First-principles data

Calculations on the etch step (*GeF)(*Si)2SiF + F(g) → (*GeF)(*Si)SiF2 + *Si• (F• breaking the Si-Si back bond) on Si0.5Ge0.5(100)-(2×1), with one F on each dimer atom (at a site where one Si atom starts bonded to F at 1.59, Si at 2.35, Si at 2.36, Ge at 2.47 Å, 1.22 nm² cell) with r2SCAN+rVV10 (remark: its electronic state is in doubt; one random arrangement of the alloy) yield a zero-point correction to the reaction energy (from the separated reactants to the product) of 0.06 eV.
Calculations on the complex formed by Cu at an interstitial site and a Ge-on-Si substitution in α-quartz silica (P3221) (charge +2, spin 1/2, about C1 symmetry, nucleus: Si with 4 O at 1.57 to 1.69 Å, 2.75 Å from the atom with the most spin) with HSE06 (remark: the isotropic part lacks core polarization) yield a principal ²⁹Si hyperfine value (smallest in size) of 2.38 MHz, a principal ²⁹Si hyperfine value (middle in size) of 3.57 MHz and a principal ²⁹Si hyperfine value (largest in size) of 4.28 MHz.
Calculations on vacancy-mediated Zn diffusion in nickel disilicide (Fm-3m) (on the Si sublattice, in a pair with one Si vacancy) with optB86b-vdW on r2SCAN geometries (remark: not checked against measurements) yield a solute-vacancy binding energy (positive if they attract) of -0.18 eV.
With PBEsol, we obtain for Zn-doped polar orthorhombic Hf0.5Zr0.5O2 (Pca2₁) with Zn on 3.12% of cation sites and charge-compensating vacancies on 1.56% of O sites (in-plane lattice fixed to the polar phase's (111) plane at -2% biaxial strain, most stable orientation of this phase, one Zr16Hf15ZnO63 special quasirandom structure) (remark: not checked against measurements) a shortest edge of the pseudocubic cell of 5.005 Å, a middle edge of the pseudocubic cell of 5.037 Å and a longest edge of the pseudocubic cell of 5.194 Å.
With transition-state theory on RPBE with rev-vdW-DF2's prefactor, we obtain for a single Cl adatom on bare RuAl(110) (remark: the same calculation in r2SCAN+rVV10 missed its lab check on barriers) a rate per path of hopping in the easiest direction (25 °C) of 1.2e+09 s⁻¹, a rate per path of hopping in the easiest direction (100 °C) of 5.6e+09 s⁻¹, a rate per path of hopping in the easiest direction (250 °C) of 3.3e+10 s⁻¹ and a rate per path of hopping in the easiest direction (400 °C) of 9e+10 s⁻¹.
Calculations on a surface Hf atom (bonded to 6 O, and to O of the adsorbate; 1.4 Å below the adsorbate-free surface's top heavy atom; one of 2 alike) beside the adsorbed product of the step CCTBA → CO* + C11H10Co2O5* (CCTBA dissociates at its Co-C bond) on bare, unpassivated (-111) surface of the monoclinic polymorph of HfO2 (surface coverage 0.76 nm⁻²) with PBEsol ΔSCF on r2SCAN+rVV10 geometries (remark: its lab check passed, but had no case like this; its calibration, in a metal, may not carry over; the product may have lower forms; less sure for a transition metal in a compound) yield a core-level Hf 4f7/2 binding energy (from the vacuum level of the adsorbate-free surface, calibrated to one measured line) of 21.37 eV.
Calculations on a Hg-on-Sn substitution in rutile tin dioxide (charge -1, spin 1/2, about C2h symmetry, nucleus: Sn with 6 O at 2.03 to 2.08 Å, 3.74 Å from the atom with the most spin, mean of 4 alike) with r2SCAN on HSE06 geometries yield a net spin on the atom (in its Voronoi cell) of 0.001 electrons.
With rev-vdW-DF2, we obtain for SiCl4* dissociation to SiCl3* + Cl* on the Ni/Si termination of NiSi(111), Cp-precovered at 1.9 nm⁻² (supercell area of 1.54 nm²) (remark: the saddle is mainly another motion than the bond's breaking) a Si-Cl distance in the transition state (breaking bond) of 2.10 Å, a magnitude of the transition state's imaginary frequency (rigid slab) of 96 cm-1, a net Bader charge on the adsorbate in the transition state of -0.35 e and a zero-point correction to the forward barrier of -0.03 eV.